At the PET-OMat-S (machine-learned potential) level, TaHfCSb (P$\bar{6}$m2) (remark: without LO-TO splitting) shows a highest-frequency Γ mode without LO–TO splitting of 584 1/cm.

According to HSE06, PdLa$_{2}$Mg$_{2}$ (I4/mmm) ((001) plane strained biaxially by +3%, remaining dimensions unchanged) (remark: doubtful) has an electronic DOS in a window of about ±0.2 eV centered on the Fermi energy of 0.641 states/eV per atom.

At the PBEsol+D3(BJ) level, Zn2Ge2PAs3 (C2) shows a cell volume per atom of 21.1 Å³ per atom.

At the PBEsol level, CsTl2I3 (P-3m1) shows a cell volume per atom of 45.3 Å³ per atom.